Computed values

Ni2AgTe3 (P-3m1), S dopant on a Te site, sublattice concentration 1/18 by LDA -> density of states N(E) averaged over approximately E_F ± 0.4 eV 0.415 states/eV per atom
Mg9LaGa3 (P-1), In dopant on a Mg site (12-fold site), sublattice concentration 1/18 by LDA -> density of states N(E) averaged over approximately E_F ± 0.4 eV 0.380 states/eV per atom
HfTiZnGa (I-4m2), neutral Hf monovacancy, 32-atom supercell by r²SCAN+D3(BJ)+SOC -> density of states N(E) averaged over approximately E_F ± 0.4 eV 0.709 states/eV per atom
Ba2IrO6 (P63mc) by HSE06 -> density of states N(E) averaged over approximately E_F ± 0.4 eV 0.498 states/eV per atom
Sr2Pd4Zn3Al (P-4m2), neutral Zn monovacancy (4-fold site), 30-atom supercell by r²SCAN+rVV10 -> density of states N(E) averaged over approximately E_F ± 0.4 eV 0.344 states/eV per atom
Ni6In2BiSb (P-6m2), neutral Sb on the In site, 30-atom supercell by HSE12s -> density of states N(E) averaged over approximately E_F ± 0.4 eV 0.386 states/eV per atom
PdCuAu6 (I4/mmm) by r2SCAN -> density of states N(E) averaged over approximately E_F ± 0.4 eV 0.331 states/eV per atom
TiVCSi (Pmm2), neutral vanadium monovacancy (12-fold site), 32-atom supercell by r2SCAN (remark: doubtful: the average over energy may be far from the value at the Fermi level itself, and can even change the other way) -> density of states N(E) averaged over approximately E_F ± 0.4 eV 0.609 states/eV per atom
Cu3AsS4 (I-42m), P substituting for As, 1 in 4 by rMS-RPBEl (remark: doubtful: the average over energy may be far from the value at the Fermi level itself, and can even change the other way) -> density of states N(E) averaged over approximately E_F ± 0.4 eV 0.153 states/eV per atom
Fe2GeSi (P4/mmm), Al substituting for Si, 1 in 8 by r²SCAN+SOC (remark: doubtful: the average over energy may be far from the value at the Fermi level itself, and can even change the other way) -> density of states N(E) averaged over approximately E_F ± 0.4 eV 0.219 states/eV per atom
ZrRhPdAu (Pmmm), Co dopant on a Pd site, sublattice concentration 1/8 by HSE06 -> density of states N(E) averaged over approximately E_F ± 0.4 eV 0.069 states/eV per atom
Ag3Cu5 (P4mm), Pd substituting for Ag (site 2 of 3), 1 in 12 by MS1 -> density of states N(E) averaged over approximately E_F ± 0.4 eV 0.294 states/eV per atom
Zr6AgIn (Pm-3), neutral Ag monovacancy, 32-atom supercell by HLE17 -> density of states N(E) averaged over approximately E_F ± 0.4 eV 1.170 states/eV per atom
Mo2AlC (R3m), B substituting for C, 14.3% B by HSE06 -> density of states N(E) averaged over approximately E_F ± 0.4 eV 0.376 states/eV per atom
Mo2NiAl9 (P1), neutral Al monovacancy (site 4 of 5), 36-atom supercell by PBEsol -> density of states N(E) averaged over approximately E_F ± 0.4 eV 0.502 states/eV per atom
Mg4Pd2Ag3 (P-3m1) by SCAN+rVV10 -> density of states N(E) averaged over approximately E_F ± 0.4 eV 0.334 states/eV per atom
Ti6O (P-31c), C substituting for O, 1 in 6 by r2SCAN -> density of states N(E) averaged over approximately E_F ± 0.4 eV 0.728 states/eV per atom
Y8GaAl2 (P-1), neutral interstitial Al, 33-atom supercell by BEEF-vdW -> density of states N(E) averaged over approximately E_F ± 0.4 eV 1.035 states/eV per atom
La2HfRh4Ge3 (P-4m2), neutral Hf interstitial, 30-atom cell by r2SCAN -> density of states N(E) averaged over approximately E_F ± 0.4 eV 0.551 states/eV per atom
BaLaO (P4/nmm) by HSE06 -> density of states N(E) averaged over approximately E_F ± 0.4 eV 0.873 states/eV per atom
filled skutterudite LaRu4As12 (Im-3) by HSE06 -> density of states N(E) averaged over approximately E_F ± 0.4 eV 0.233 states/eV per atom
ordered W0.75Mo0.25N (Pmn2_1), neutral Mo monovacancy, 32-atom supercell by PBEsol -> density of states N(E) averaged over approximately E_F ± 0.4 eV 0.440 states/eV per atom
NbRhAu (I4mm) by r2SCAN -> density of states N(E) averaged over approximately E_F ± 0.4 eV 0.563 states/eV per atom
ordered InAs0.25Sb0.75 (P-1), neutral Sb on the As site, 32-atom supercell by r2SCAN -> density of states N(E) averaged over approximately E_F ± 0.4 eV 0.529 states/eV per atom
Sr2CaZn3Sn4 (C222), La substituting for Sr, 1 in 6 by optPBE-vdW -> density of states N(E) averaged over approximately E_F ± 0.4 eV 0.285 states/eV per atom
Fe2CoPtB2 (Fmm2) by HSEsol -> density of states N(E) averaged over approximately E_F ± 0.4 eV 0.299 states/eV per atom, spin polarisation near the Fermi level -40.27 %, largest atomic spin magnetic moment 2.835 μ_B
phi-AgIn2 (I4/mcm), Be substituting for In, 1 in 16 by r²SCAN+SOC -> density of states N(E) averaged over approximately E_F ± 0.4 eV 0.351 states/eV per atom
PdAuAgIn (I-4m2) by r2SCAN -> density of states N(E) averaged over approximately E_F ± 0.4 eV 0.344 states/eV per atom, G_Hill 25.37 GPa, Hill-averaged Young's modulus 71.44 GPa, single-crystal elastic constant C11 152.8 GPa, single-crystal elastic constant C12 105.0 GPa, single-crystal elastic constant C13 126.0 GPa
Ti6CSb2 (P-62m), neutral Sb vacancy, 27-atom cell by r2SCAN -> density of states N(E) averaged over approximately E_F ± 0.4 eV 0.804 states/eV per atom
A15 Nb3Pt (Pm-3n), Ca substituting for Pt, 1 in 8 by HISS -> density of states N(E) averaged over approximately E_F ± 0.4 eV 0.696 states/eV per atom
ordered NbSe0.25S1.75 (P3m1) by r²SCAN+rVV10 -> density of states N(E) averaged over approximately E_F ± 0.4 eV 0.518 states/eV per atom, E_mix (ref. NbSe2 and NbS2, both P-3m1) 0.441 meV atom⁻¹
SrPdAs (P63/mmc), Cd substituting for Pd, 1 in 8 by MGGAC -> density of states N(E) averaged over approximately E_F ± 0.4 eV 0.302 states/eV per atom